{"formula": "hydroxylated (101) face of α-cristobalite SiO2 with 4.9 OH nm⁻² present as single silanols", "case": "band of the O-H stretch of hydrogen-bonded OH bonded to Si (one mode per cell) at the reacting site after the step O-HfCl3* + MeOH → O-HfCl2(OMe)* + HCl (earlier: HfCl4 binds at O-H and loses Cl as HCl), 1.6 nm² surface cell", "xc": "r2SCAN+rVV10", "remark": "not checked against measurements; the product may have lower forms", "IR intensity per cell from the dynamic dipole normal to the surface [km/mol]": 160}